tetragonal RuPt4Pd3(100) (#139), 3.9-Å-thick slab by r²SCAN → mean distance to the nearest neighbour 2.647 Å, distance between the film's outermost nuclei 2.780 Å, shortest distance between two atoms 2.575 Å
tetragonal LaNi2SnP(100) (#129), 10.6-Å-thick slab by r²SCAN → mean distance to the nearest neighbour 2.493 Å, distance between the film's outermost nuclei 8.993 Å, shortest distance between two atoms 2.180 Å
rhombohedral KScSe2(11-20) (#160), 17.7-Å-thick slab by HSE06 → mean distance to the nearest neighbour 2.796 Å, distance between the film's outermost nuclei 16.99 Å, shortest distance between two atoms 2.542 Å
Ba2CaFeO6 (Fm-3m), (110) surface, 11.5 Å film by PBEsol → mean distance to the nearest neighbour 2.053 Å, distance between the film's outermost nuclei 10.88 Å, shortest distance between two atoms 1.748 Å